DFT results

## Y2FeC2 in C2/m
GGA-PBEsol results
formation energy: -0.3 eV/atom

## VGe2 in I4/mmm, tetragonal
r²SCAN results
formation energy: -0.1 eV/atom

## Mo4Cu3Ni3 in P3m1, trigonal
GGA-PBEsol results
formation energy: 0.2 eV/atom

## CoFeAs in F-43m, cubic
PET-OMat-S (machine-learned potential) results
formation energy: 0.0 eV/atom

## RhIn2 in Fddd
N12 results
remark: doubtful: it includes the strain energy of another functional's geometry
formation energy: -0.4 eV/atom

## InGeSb in R3m, rhombohedral
GGA-PBEsol results
formation energy: 0.1 eV/atom

## Cu6PbWTe8 in F-43m, cubic
PET-OMAD-S (machine-learned potential) results
formation energy: 0.0 eV/atom

## Ca3Al2P4 in C2/c, monoclinic
AM05 results
remark: doubtful: it includes the strain energy of another functional's geometry
formation energy: -1.0 eV/atom